DFT results

compound & symmetry & functional & remark & result \\
\hline
potassium nickel(IV) periodate (KNiIO6) & #149 & HSE06 & - & theoretical minimum vertical gap between the valence and conduction bands 3.29 eV; theoretical SOC-corrected band gap 3.25 eV; theoretical minimum direct band gap with spin-orbit coupling 3.26 eV \\
Tb5V2O12 & #2 & HSE06 & 4f levels left out & theoretical minimum vertical gap between the valence and conduction bands 1.73 eV \\
NaAlOSe & #26 & r2SCAN & - & theoretical minimum vertical gap between the valence and conduction bands 3.82 eV \\
KScGe2O6 & #15 & HSE06 & - & theoretical minimum vertical gap between the valence and conduction bands 5.69 eV; theoretical SOC-corrected band gap 5.62 eV \\